First-principles data

ordered Ge₀.₅Si₀.₅C (space group P6₃mc) was studied in r2SCAN meta-GGA, where its V/N equals 11 Å^3/atom.

AgInOS (space group P3m1) was studied in PW91, where its near-Fermi-level density of states (DOS, window half-width ≈ 0.2 eV) equals 0.422 states/eV per atom and its average vF equals 2.784 10⁵ m/s.

EuSrSeTe (space group R3m) (-3% uniaxial strain along [0001]) was studied in DFT (PBE), where its avg. transverse strain εT equals 0.924 %.

Within WC, CoRuAl₂ (space group P4/mmm) (-3% uniaxial strain along [001]) is found to have a near-Fermi-level density of states (DOS, window half-width ≈ 0.2 eV) of 0.609 states/eV per atom and an average vF of 3.606 10⁵ m/s.